Computed values

Ni9PtGe2 [P4/mmm, No. 123] / r2SCAN / magnetization 0.32 T / Fermi-level spin polarization -72 %
Na3PaCl7 [Cm] / r²SCAN+rVV10 / magnetization 0.041 T
La4Sn2N [P21/m, No. 11] / r2SCAN / magnetization 0.045 T / Fermi-level spin polarization 24 %
(NH4)2NaVF6 [C2/m, No. 12] / r²SCAN+U / magnetization 0.16 T
RaNiAtO6 [C2] / r²SCAN+U / magnetization 0.081 T
Y3MgFe8 [R3m, No. 160] / r2SCAN / magnetization 0.99 T / Fermi-level spin polarization -61 %
NaZnBe2F8 [C2/m] / r2SCAN / magnetization 0.083 T / Fermi-level spin polarization -100 %
UPu2F8 [C2/m, No. 12] / r²SCAN+U / magnetization 0.81 T / Fermi-level spin polarization 100 %
NiPt8Au2 [C2/m, No. 12] / r2SCAN / magnetization 0.17 T / Fermi-level spin polarization -9 %
UHf3N4 [R-3m, No. 166] / r2SCAN / magnetization 0.24 T / Fermi-level spin polarization 19 %
Ca3La2Y2 [Cmmm] / r2SCAN / magnetization 0.011 T / Fermi-level spin polarization -1 %
YFeGe3 [I4mm, No. 107] / r2SCAN / magnetization 0.071 T / Fermi-level spin polarization -25 %